Simulation summary

[DD-r2SCAN] α-Al2O3, N_O–V_O complex, overall spin moment 0 μB when the defect charge is +3, 1 μB when it is +2, metastable arrangement when it is +2 (remark: it has rearranged away from the named sites): generalized coordinate change ΔQ, charge states +3/+2 = 6.16 amu^½ Å, largest atomic displacement between the +3 and +2 charge states = 1.36 Å
[HSE06] wurtzite AlN (P63mc), interstitial N, net spin 2 μB at charge +1 and 1 μB at charge 0: generalized coordinate change ΔQ, charge states +1/0 = 2.07 amu^½ Å, largest atomic displacement between the +1 and 0 charge states = 0.37 Å